Computed values

Bi<sub>5</sub>SbSeTe<sub>8</sub>, isolated sheet, biaxial in-plane strain ε = +1% | PET-MAD-S 1.6 (machine-learned potential) | energy relative to the unstrained cell: 1.265 meV/atom | mean in-plane stress, positive in tension: 0.612 N/m
YScGaN<sub>3</sub> (space group P3m1, trigonal), at the lattice parameters of YScInN<sub>3</sub> | PBEsol | calculated smallest direct gap: 1.817 eV
Janus SnSSe | PBE+D3(BJ) | bulk modulus: 36 GPa
PbSnCl<sub>4</sub>, isolated sheet, uniaxial strain of +4% parallel to the shortest primitive vector, no Poisson relaxation | r2SCAN | ionization potential: 7.0 eV
MgB2Br8 (space group P-3m1), at 4 GPa | HSE06@PBE | calculated band gap: 2.6 eV
HfVO<sub>4</sub> (space group Cm, monoclinic) | PET-OMat-S (machine-learned potential) | shear modulus (Hill average): 51.27 GPa | Young's modulus (Hill average): 136.7 GPa | Poisson's ratio (Hill average): 0.333 | longitudinal speed of sound in a polycrystal: 5.856 km/s | transverse speed of sound in a polycrystal: 2.930 km/s | elastic Debye temperature: 410.0 K
NaAgB2Se4 (space group I422) | HSE06@PBE | calculated band gap: 1.6 eV
SrAsFeReO<sub>6</sub> (space group R3, rhombohedral) | PET-OMat-S (machine-learned potential) (remark: without LO-TO splitting) | highest zone-center phonon frequency: 768 cm⁻¹
Al2SeS (space group P-6m2), -3.6% biaxial strain in the (0001) plane | GW (G0W0@PBE) | calculated band gap: 2.4 eV
AgMgAuSn (space group F-43m, cubic) | LDA (VWN) | density of states within about 0.2 eV of the Fermi level: 0.312 states/eV per atom | mean Fermi velocity: 8.938 10⁵ m/s
ordered In<sub>0.5</sub>Sc<sub>0.5</sub>N (space group Pna2<sub>1</sub>, orthorhombic) | PBEsol | formation energy: -0.9 eV per atom
KSnH<sub>3</sub> (space group Pm-3m, cubic) | PBEsol | lowest optical phonon at the zone centre (negative if imaginary): -1035 cm⁻¹
NiZnTi2O6 (space group R3) | rigid-ion Morse (force field) | volume: 10 Å³ per atom
Na<sub>2</sub>BiNbO<sub>6</sub> (space group R3, rhombohedral) | PBEsol | mean electron effective mass: 0.49 electron masses
AuGaAl (space group R-3m) | PBEsol | formation energy: -0.4 eV per atom
TiSiO<sub>4</sub> (space group P4<sub>1</sub>22, tetragonal) | PBE+U | volume: 21 Å³ per atom